Computed values

We ran r2SCAN+rVV10 on the reaction Ru(EtCp)* + H2 → RuH* + EtCpH on Ru(EtCp)(NC4H4)-exposed amorphous SiO2 (4.1 OH·nm⁻²) carrying O-Ru(EtCp)* from reaction with O-H*, with pyrrole released (1.45 nm² cell) (remark: not checked against measurements; one patch of a glass that a learned potential made; the precursor's own reaction is doubtful; the reference surface relaxed to a lower form; the slab has a lower form) and found that its reaction energy (from the separated reactants to the separated products) is 4.02 eV and its reaction energy (from the separated reactants to the separated products, with the surface annealed) is 2.73 eV.

We ran HSE06-D3(BJ)//r2SCAN+rVV10 on the reaction [C2H2N3]* + HfCl4 → Cl* + [C2H2N3]HfCl3* at a full inhibitor layer of 1,2,4-triazole (bound by triazole + OH* → C2H2N3* + H2O; 4.2 per nm²) on amorphous HfO2 with 6.7 OH/nm² (1.19 nm² cell) (remark: not checked against measurements; one patch of a glass that a learned potential made) and found that its reaction energy (from the separated reactants to the adsorbed products) is -1.64 eV.